When a single Ru adatom on bare NiSi(010), in the setting Pnma, whose b is the shortest axis (including any reaction with the surface) is calculated with r²SCAN+rVV10 (remark: this method missed its lab check; it reacts with the surface, and a lower structure may well be missing; the thin slab distorts; the surface is metastable, as it has a lower form), the E_b = E_slab + E_atom − E_slab+atom is 7.02 eV.

We ran DFT (PBEsol) on a single Ru adatom on uncoated TaC(100) (unreacted with the surface) (remark: the same calculation in r2SCAN+rVV10 missed its lab check) and found that its E_b = E_slab + E_atom − E_slab+atom is 5.66 eV.

When a single Ir adatom on Si(100)-(2×1), with one NH2 and one H on each dimer, and every NH2 on the same side of the row (including reactions with the surface) is calculated with DFT (PBEsol) (remark: the same calculation in r2SCAN+rVV10 missed its lab check; an atom lies within the surface; it reacts with the surface, and a lower structure may well be missing), the E_b = E_slab + E_atom − E_slab+atom is 7.11 eV.

We ran r²SCAN+rVV10 on a single Co adatom on Si0.5Ge0.5(100)-(2×1), with one H on each dimer atom (including reactions with the surface) (remark: this method missed its lab check; an atom lies within the surface; it reacts with the surface, and a lower structure may well be missing) and found that its E_b = E_slab + E_atom − E_slab+atom is 3.25 eV.